compound; system; functional; remark; solute segregation energy to the lowest-energy site from a substitutional site in bulk Cu (negative if bound) [eV]
S at the [1̄11] Σ13 (431) symmetric tilt grain boundary in fcc Cu; one solute atom per 0.98 nm²; r2SCAN; this method missed its lab check; -1.09